| Formula | Case | Functional | Remark | Result |
|---|---|---|---|---|
| fluorine-terminated (101) surface of α-cristobalite SiO2 with 4.9 F atoms/nm² | C atom (bonded to 3 H and Si; one of 2 alike) of intact adsorbed SiMe2(NMe2)2, areal coverage of 0.61 per square nanometer | PBEsol ΔSCF on r²SCAN+rVV10 geometries | not checked against measurements | C 1s core-level binding energy minus that of C bonded to 3 H and one Si in SiMe2(NMe2)2(g) 0.94 eV |
| bare Ir(111) slab | C atom (in C6H18N3Si; bonded to 3 H and N; C-N 1.45 Å) of reacted SiH(NMe2)3 (split into C6H18N3Si (on Ir) and H (on Ir)), areal coverage of 0.98 per square nanometer | r²SCAN ΔSCF on r²SCAN+rVV10 geometries | not checked against measurements; other products may be lower; the hole is probably overscreened in this small cell | ΔBE(C 1s) vs. C bonded to 3 H and N in SiH(NMe2)3(g) (adsorbate-free surface work function added) 0.09 eV |